amorphous gallium-zinc oxide (1:5 Ga:Zn), O atom (neighbours Zn at 1.87 Å (which has 4 O), Ga at 1.87 Å (3 O), Zn at 1.91 Å (4 O); 2.42 Å from the defect) at an O vacancy (charge 0; the missing O was bonded to 1 Ga and 3 Zn; nearest metals Ga at 1.5 Å, Zn at 1.6 Å, Zn at 2.7 Å, Zn at 2.8 Å and Zn at 3.1 Å), spectral broadening 1 eV, measured ZnO peak used as the energy calibration standard / r2SCAN with a full core hole (remark: not checked against measurements; a learned potential made the glass) / O K-edge absorption intensity at the top of peak 1 of 2 (as a cross section): 0.99 Mb / oxygen K-edge photoabsorption cross section at peak 2 of 2: 0.58 Mb
hydroxyl-terminated α-Al$_{2}$O$_{3}$(0001) (15.3 μ-OH/nm²), band of the antisymmetric Mo-O stretch of O bonded to two Al and Mo (mixed with the skeletal bend at Al bonded to six O; one mode per cell) at the reacting site before the step O-H* + (O)2MoF4* → (O)3MoF3* + HF (earlier: MoF6 binds at O-H and loses F as HF, then the grafted group loses F as HF to another O-H), 1.4 nm² surface cell / rev-vdW-DF2 (remark: such values missed their lab check in r2SCAN+rVV10; less sure, as it couples to atoms that were held) / harmonic frequency: 722 1/cm